| formula | case | method | remark | result |
|---|---|---|---|---|
| amorphous SiO2 with a free OH density of 1.4 nm⁻² | etch step (*O)3Si(OH) + HCl(g) → (*O)2SiCl(OH) + *OH (HCl breaking the Si-O back bond), reaction site: Si, initial bonds to O: 1.62, 1.64, 1.64 and 1.66 Å, bond broken: 1.66 Å, cell area: 1.45 nm² | r2SCAN+rVV10 | not checked against measurements; one patch of a glass that a learned potential made; one site of one small amorphous model; other bonds change too; the surface is metastable, as it has a lower form | energy of reaction (infinitely separated reactants to product) -1.52 eV |
| amorphous InGaZnO4 | O atom (bonded to 2 In, 1 Ga and 1 Zn; 3.75 Å from the defect) at an O vacancy (charge +2; the missing O was bonded to 1 In, 1 Ga and 1 Zn; nearest metals In at 2.1 Å, Ga at 2.3 Å, Zn at 2.4 Å, In at 3.0 Å and In at 3.4 Å) | HSE06 on r2SCAN geometries | such values missed their lab check; a learned potential made the glass | C_Q(¹⁷O) -1.99 MHz |